{"formula": "Ag₂HfSSe₂", "sg": "C2/m, No. 12", "xc": "DFT-r2SCAN", "E_f [eV per atom]": -0.8}
{"formula": "HgCdZn₂TeSe₃", "sg": "Pm, No. 6", "xc": "DFT-r2SCAN", "E_f [eV per atom]": -0.6}